DFT results

CsOsF6 [F-43m]
functional: hybrid DFT (HSE06)
calculated band gap Eg: 3.77 eV

SmPt2In [P63/mmc]
functional: DFT (PBE)
mass per unit volume: 12.83 g/cc
E_compound − E_competing phases: -29 meV per atom
D(EF): 0.47 per eV per atom

Pm3Ac2S4 [P-3m1]
functional: r2SCAN+rVV10
remark: 4f moments left out
total magnetic moment per atom: 0.00 μB/atom

CdSc2S4 [Fd-3m]
functional: r2SCAN+rVV10
mass per unit volume: 3.55 g/cc
E_compound − E_competing phases: -22 meV per atom
E_coh: 4.98 eV/atom